First-principles data

* low quartz (SiO2), F_i-Ge_Si, charge -1, atom: Ge with 4 O at 1.78 to 1.83 Å and 1 F at 1.84 Å, part of the defect: DFT-r2SCAN ground-state Bader charge of Ge 2.62 e